DFT results

Crystal & Symmetry & System & Method & Softest optical mode frequency at q = 0 (negative if unstable) [cm-1] \\
\hline
CHfN$_2$Zr$_2$ & I4mm, No. 107 & - & MACE-MPA-0 (machine-learned potential) & 120.9 \\
GeRu$_4$Si$_3$ & R3, No. 146 & (0001) biaxial strain, ε = +2% & PBEsol & 142.8 \\